GGA-PBEsol run on potassium copper antimonide K3Cu3Sb2 [R-3m, no. 166] finished: incompressibility = 23 GPa
PET-OMat-S (machine-learned potential) run on FeIrCu2 [P4mm] (remark: not the ground state) finished: incompressibility = 111 GPa
GGA-PBEsol run on In6P3AsSb2 [P3m1] finished: incompressibility = 54 GPa
GFN1-xTB (tight binding) run on In3P2As [P-4m2, no. 115] finished: incompressibility = 63 GPa